{"formula": "InGaZnO4 (IGZO)", "sg": "P2/m, no. 10", "case": "hafnium substituting for indium (Hf_In), Ga and Zn ordered in rows, charge +1, on the In site with 6 O at 2.17 to 2.23 Å, atom: O with 1 Ga at 1.88 Å, 2 Zn at 2.00 Å and 1 Hf at 2.33 Å, 2.3 Å from the defect", "xc": "PBEsol ΔSCF on r2SCAN geometries", "remark": "such values missed their lab check", "O 1s BE shift referenced to the same crystallographic site in the pristine host [eV]": 0.36, "O 1s core-level shift with respect to the site-averaged pristine bulk value [eV]": 0.46}